DFT results

With r²SCAN+U shifted to the HSE06 gap, we obtain for 3R-cuprous chromite a refractive index at 589 nm (across c) of 2.61 and a refractive index at 589 nm (along c) of 2.36.
With r²SCAN+rVV10, we obtain for C$_{26}$H$_{10}$N$_{4}$S$_{4}$ [#2] a mean electron mass of 1.70 m_e.
Calculations on EuCe$_{2}$RaO$_{6}$ [#26] with r2SCAN meta-GGA yield a sizes of spin moments (with spin-orbit coupling, Ce) of 0.16 μB, a sizes of spin moments (with spin-orbit coupling, Eu) of 6.46 μB and a net spin moment (with spin-orbit coupling) of 6.95 μB per formula unit.
With r2SCAN meta-GGA, we obtain for AlNi$_{4}$Y [#65] an energy of formation of -0.49 eV/atom.